DFT results

optB88-vdW gives MgO$_{6}$Zn$_{5}$ (P31m, trigonal) a calculated bandgap of 1.32 eV.

HSE06@PBE predicts that the (11-20) surface of MgZnSe2 (P3m1) (8.2 Å film) has an E$_{vac}$ − E$_{VBM}$ of 6.70 eV.